| Formula | Case | Theory | Remark | Result |
|---|---|---|---|---|
| ZrCl4 adsorbed on the amorphous SiO2 surface carrying 4.1 OH per square nanometre | coverage 0.69 per nm², intact | CCSD(T)-corrected RPA+rSE//r2SCAN+rVV10 | not checked against measurements; distant slab atoms move, so it may depend on the cell's size; one small patch, and a learned potential made the glass; the surface is metastable, as it has a lower form | adsorption energy, defined as E(adsorbate/surface) − E(surface) − E(free adsorbate) -1.22 eV |
| SiH4 adsorbed on fluorinated anatase TiO2(101), with 5.2 terminal F and 5.2 bridging F per nm² | coverage 0.86 per nm², intact | RPA@PBEsol//r2SCAN+rVV10 | not checked against measurements | adsorption energy, defined as E(adsorbate/surface) − E(surface) − E(free adsorbate) -0.14 eV |
| NH2(ads) on bare monoclinic-phase ZrO2(-111) | coverage 0.75 per nm², intact | ωB97M-V//r2SCAN+rVV10 | not checked against measurements | adsorption energy, defined as E(adsorbate/surface) − E(surface) − E(free adsorbate) -1.18 eV |
| CHF3 adsorbed on hydroxylated wurtzite ZnO(10-10), with 3.0 terminal OH, 3.0 bridging OH and 3.0 H2O per nm² | coverage 0.75 per nm², intact | HSE06-D3//r2SCAN+rVV10 | not checked against measurements | adsorption energy, defined as E(adsorbate/surface) − E(surface) − E(free adsorbate) -0.25 eV |
| SiH2Cl2 on a-Al2O3 with 7.2 F per nm² | coverage 0.90 per nm², intact | rev-vdW-DF2//r2SCAN+rVV10 | not checked against measurements; one small patch, and a learned potential made the glass; the surface is metastable, as it has a lower form | adsorption energy, defined as E(adsorbate/surface) − E(surface) − E(free adsorbate) -0.65 eV |
| Hf(OMe)4 adsorbed on Si0.5Ge0.5(100)-(2×1), with one H on each dimer atom | coverage 0.82 per nm², intact | r2SCAN+rVV10 | not checked against measurements; one random arrangement of the alloy; counts from the monomer, though the vapour can be largely dimers; at best metastable, as a reacted form is lower in r2SCAN+rVV10 | adsorption energy, defined as E(adsorbate/surface) − E(surface) − E(free adsorbate) -0.55 eV |
| SiF4 on Ni-terminated δ-Ni2Si(100), indexed with b < a < c | - | rev-vdW-DF2 | this method missed its lab check | energy of adsorption (negative = exothermic) -0.26 eV; formation energy referenced to gas-phase HF, SiH4 and H2 -5.41 eV |
| CH3C(CH3)NH adsorbed on Mo(110) | - | r2SCAN+rVV10//rev-vdW-DF2 | the same calculation in rev-vdW-DF2 missed its lab check | energy of adsorption (negative = exothermic) -2.29 eV; formation energy referenced to gas-phase CH4, NH3 and H2 1.23 eV |
| acetylacetone (enol) adsorbed on Si(100)-(2×1), with one NH2 and one H on each dimer, and every NH2 on the same side of the row | coverage 0.85 per nm², intact | r2SCAN+rVV10 | not checked against measurements; at best metastable, as a reacted form is lower in r2SCAN+rVV10 | adsorption energy, defined as E(adsorbate/surface) − E(surface) − E(free adsorbate) -0.54 eV |
| NO(ads) on bare monoclinic-phase HfO2(-111) | coverage 0.76 per nm², intact | RPBE-D3//r2SCAN+rVV10 | not checked against measurements | adsorption energy, defined as E(adsorbate/surface) − E(surface) − E(free adsorbate) -0.37 eV |
| surface species SiH3OCH(CH2N(CH3)2)(CH3) on Si-terminated NiSi2(111) | - | optB88-vdW//rev-vdW-DF2 | the same calculation in rev-vdW-DF2 missed its lab check; some starts fell apart, so it may be short-lived | energy of adsorption (negative = exothermic) -1.02 eV; formation energy, gas references CH4, NH3, H2O, SiH4 and H2 2.71 eV |
| Al(CH3)2Cl/Cu(100) (clean surface) | coverage 0.99 per nm², intact | vdW-DF2 | the same calculation in r2SCAN+rVV10 missed its lab check; counts from the monomer, though the vapour can be largely dimers | adsorption energy, defined as E(adsorbate/surface) − E(surface) − E(free adsorbate) -0.63 eV |
| pyridine adsorbed on β-Si3N4(0001) with 6.0 NH2 and 6.0 NH per nm² | coverage 0.67 per nm², intact | HSE06-D3//r2SCAN+rVV10 | not checked against measurements | adsorption energy, defined as E(adsorbate/surface) − E(surface) − E(free adsorbate) -0.45 eV |
| MoOBr bound to the silicon-terminated (10-11) face of hexagonal-phase MoSi2 | - | r2SCAN+rVV10//rev-vdW-DF2 | the same calculation in rev-vdW-DF2 missed its lab check | energy of adsorption (negative = exothermic) -5.43 eV; formation energy referenced to solid Mo and gas-phase HBr, H2O and H2 -2.23 eV |
| SiH2Cl2 adsorbed on monolayer MoS2 (freestanding) | coverage 0.72 per nm², intact | RPA@PBEsol//r2SCAN+rVV10 | not checked against measurements | adsorption energy, defined as E(adsorbate/surface) − E(surface) − E(free adsorbate) -0.27 eV |
| H2O adsorbed on H-terminated 4H-SiC(000-1), with one H on each top C atom | coverage 1.02 per nm², intact | rev-vdW-DF2//r2SCAN+rVV10 | not checked against measurements | adsorption energy, defined as E(adsorbate/surface) − E(surface) − E(free adsorbate) -0.13 eV |
| PH3 on the TiN(111) surface passivated by a complete layer of NH where the next N layer would be | coverage 1.08 per nm², intact | r2SCAN+rVV10 | not checked against measurements; an idealized termination | adsorption energy, defined as E(adsorbate/surface) − E(surface) − E(free adsorbate) -0.21 eV |